First-principles data

WP2 (C2/m), (100) surface, 7.4 Å film / GGA-PBEsol / mean nearest-neighbour distance: 2.413 angstrom / slab thickness between the outermost nuclei: 5.711 angstrom / smallest interatomic separation: 2.266 angstrom